| Crystal | Symmetry | Case | Functional | Result |
|---|---|---|---|---|
| AlF6Sr | No. 225 | - | LDA | formation energy -3.46 eV atom⁻¹ |
| N4V3Zr | No. 139 | - | GGA-PBEsol | formation energy -1.24 eV atom⁻¹ |
| Pb3CdTe3S | Pmmm | - | r²SCAN | ρ 7.625 g/cm3; average distance from each atom to its closest neighbor 3.028 Å; a 4.374 Å; length of lattice vector b 6.448 Å; lattice parameter c 8.871 Å; mean nearest-neighbour (NN) distance of sulfur for a coordination number of 6 3.041 Å |
| GeS2Sb2Te2 | No. 160 | under +1.2% shear between [11-20] and [0001] | rVV10 | strain energy Es 0.300 meV atom⁻¹; shear stress component 0.281 GPa |